Simulation summary

DFT-r2SCAN gives AgLu<sub>2</sub>AsSe<sub>2</sub> (I-4m2) (remark: without LO-TO splitting) a highest Γ-point phonon frequency of 202 cm-1.

EAM (force field) gives MgTaCu<sub>4</sub> (F-43m) (remark: without LO-TO splitting) a highest Γ-point phonon frequency of 332 cm-1.

MACE-MPA-0+D3(BJ) (machine-learned potential) gives Ba<sub>2</sub>SbNbO<sub>6</sub> (C2/m) (remark: without LO-TO splitting) a highest Γ-point phonon frequency of 710 cm-1.

DFT-HSE06 predicts that KRbNa2ZrTe4 (P2) (remark: without LO-TO splitting) has a highest Γ-point phonon frequency of 242 cm-1.

MACE-MPA-0 (machine-learned potential) gives NbNiSn (F-43m) (pressurized to 3 GPa) (remark: without LO-TO splitting) a highest Γ-point phonon frequency of 239 cm-1.

rVV10 predicts that Ta2WSnTe8 (P3m1) (remark: without LO-TO splitting) has a highest Γ-point phonon frequency of 217 cm-1.

r²SCAN+D3(BJ) predicts that PS<sub>2</sub> (C2) (remark: without LO-TO splitting) has a highest Γ-point phonon frequency of 501 cm-1.

DFT-PBEsol predicts that Rb<sub>2</sub>NaTa<sub>3</sub>O<sub>9</sub> (P-3m1) (remark: without LO-TO splitting) has a highest Γ-point phonon frequency of 884 cm-1.